First-principles data

CrW₂NbN₂ in P4mm / r²SCAN / electronic DOS in a window of about ±0.4 eV centered on the Fermi energy: 0.404 states/eV per atom / spin polarization P close to the Fermi level: 12.55 % / maximum site-projected spin moment: 2.471 μ_B
GaCo₈ in I4/mmm, Zn on the Co site (next to 11 Co and 1 Ga), 4.17% Zn / r²SCAN / electronic DOS in a window of about ±0.4 eV centered on the Fermi energy: 0.734 states/eV per atom / spin polarization P close to the Fermi level: -63.34 % / cell spin magnetic moment: 39.49 μ_B / maximum site-projected spin moment: 1.806 μ_B
Hf₂Y₂N₃ in C2/m / HSE / calculated VBM–CBM gap: 0.0 eV
Hf3PtCu2Zn3 in P-62m / PET-MAD-S 1.6 (machine-learned potential) (remark: doubtful: it relaxed to a cell whose proportions differ from the given one's by over 8%) / K_0: 135 GPa